DFT results

When a germanium vacancy (V_Ge) near the interface of SiO2 with (001)-oriented Si0.75Ge0.25 biaxially strained to match silicon (at a depth of 2.1 Å in the Si0.75Ge0.25 from interface 1, with 1 Ge + 3 Si as nearest neighbors) is calculated with HSE (remark: one site in one model; one charge is only metastable; the defect moves or rebonds away from this site; includes a wider rearrangement of the stack; its rebonding leaves an atom further out short of a bond; this method missed its lab check; includes rebonding), the lattice relaxation energy following the vertical -2 → -1 transition is 0.68 eV and the ΔQ (-1/-2) is 11.6 amu^½ Å.